| compound | symmetry | system | theory | remark | result |
|---|---|---|---|---|---|
| magnesium nickel oxide Mg2Ni3O8 | C2/m | - | r2SCAN+U | - | share of the heat-carrying phonons' scattering that is by four-phonon collisions at 300 K by the Boltzmann equation in r2SCAN+U 4.2 % |
| pyrite-type platinum dibismuthide | - | - | r²SCAN | - | net moment 0.00 μB/atom |
| scandium zirconium nitride Sc4ZrN4 | I4/m | - | GGA-PBEsol | - | logarithmic mean energy of the phonons that couple 40.5 meV; product of λ and the phonons' mean square energy 551 meV² |
| B20 RuGe | - | - | GGA-PBEsol | - | shear modulus 90 GPa; Young's modulus 234 GPa |
| Y-Mg-Sn compound YMgSn | I4/mmm | (001) surface plane | r²SCAN | - | surface energy 0.80 J/m2 |
| 15R-ZnS | R3m | - | strained cells' levels (r2SCAN, without spin-orbit coupling) | - | holes' deformation potential 2.2 eV |
| indium hafnium nitride InHf3N2 | P63/mmc | - | r²SCAN | - | calculated band gap 0.00 eV |
| CdGaSbS | R3m | start: r²SCAN | GW (G0W0@r2SCAN) | - | calculated band gap 0.98 eV |
| Hg2TeO4 | C2/c | (021) surface plane | r2SCAN+rVV10 | - | surface energy 0.45 J/m2 |
| AcBi | Fm-3m | temperature: 300 | Boltzmann equation in r2SCAN | - | ratio of the best direction's lattice thermal conductivity to the worst's at 300 K by the Boltzmann equation in r2SCAN 1.00; mean width of the phonons, as a share of their frequency, at 300 K by the Boltzmann equation in r2SCAN 0.50 %; share of the lattice thermal conductivity that is tunnelling between modes at 300 K by the Boltzmann equation in r2SCAN 0.00 % |
| lithium nickel cobalt oxide Li3Ni4CoO8 | C2/m | - | r²SCAN | - | transmittance of daylight through a film 10 nm thick 70 %; plasmonic quality −ε1/ε2 at 633 nm 0.00; reflectance at 633 nm 21 %; contrast of the reflectance between polarisations at 633 nm 2 points; mean ε2 of the transitions between bands from 800 to 2500 nm 5.7; mean absorption of a small sphere in water from 700 to 1350 nm 5.6 μm² per μm³ |
| Cd2P2O7 | P-1 | - | r2SCAN+rVV10 | with a line 67% as strong at 386 cm⁻¹ | strongest Raman line between 120 and 400 cm⁻¹ 153 cm⁻¹ |
| W5N6 | P63/mcm | - | r²SCAN | - | bulk modulus 331 GPa |
| mercury phosphide HgP | Pa-3 | - | HSE | - | calculated band gap 0.75 eV |
| gallium aluminum nitride GaAlN2 | P3m1 | temperature: 300, carriers: electrons, doping: 19 | r²SCAN | - | ratio of the best axis's peak power factor with electrons at 300 K by AMSET to the worst axis's at that doping 1.0; peak figure of merit with electrons at 300 K for an assumed lattice 0.19; electrons' deformation potential 6.3 eV; electronic permittivity, as AMSET was given it 4.8; static permittivity, as AMSET was given it 9.0; polar phonon's effective energy 99 meV |
| Li-In-Sn compound Li5InSn | R3m | - | r2SCAN+rVV10 | - | net moment 0.00 μB/atom |
| distrontium rhodate (Sr2RhO4) | I4/mmm | - | r2SCAN+DMFT at 600 K with no U on the anions, paramagnetic, from the conductivity under 0.5 eV | - | plasma energy of the conductivity under 0.5 eV by DMFT 2.21 eV |
| Rb3Ag3P2 | R-3m | - | r²SCAN | - | net moment 0.00 μB/atom |
| Cu2SnSeS2 | Cmc21 | - | r2SCANh | - | net moment 0.00 μB/atom |
| Ta2Au | Fmmm | (010) surface | r²SCAN | - | work function 4.49 eV |
| calcium manganese oxide CaMn2O4 | Pbcm | - | r²SCAN | - | depth of absorption at 30.4 nm by TDDFT 13.7 nm; depth of absorption at 58.4 nm by TDDFT 8.9 nm; reflectance at 30.4 nm by TDDFT 2.37 %; reflectance at 58.4 nm by TDDFT 7 % |
| NdRh2Pd4InB | P4mm | (111) surface plane | r²SCAN | - | surface energy 1.66 J/m2 |
| Cu2MgSiSeS3 | Cm | (001) surface plane | r²SCAN | - | surface energy 0.41 J/m2 |
| calcium sulfite (CaSO3) | R-3 | - | r²SCAN | - | net moment 0.00 μB/atom |